Calculated properties

HSE06 predicts that N interstitial defect near the interface between SiO$_2$ and the underlying Si$_3$N$_4$ (depth of 5.9 Å in amorphous Si$_3$N$_4$ from interface 1, 3 Si neighbor(s) in charge state +1, 3 Si neighbor(s) in charge state -1) (remark: one site in one model; the glass itself may hold the carrier; the defect moves or rebonds away from this site; this method missed its lab check) has a trap energy E$_T$ − E$_V$ for the +1/0 transition, with respect to the a-Si$_3$N$_4$ valence band of 0.77 eV, a (+1/0) charge transition level below the CBM of amorphous Si$_3$N$_4$ of 3.67 eV, a trap energy E$_T$ − E$_V$ for the +1/0 transition, with respect to the a-SiO$_2$ valence band of 3.18 eV and a (+1/0) charge transition level below the CBM of amorphous SiO$_2$ of 4.29 eV.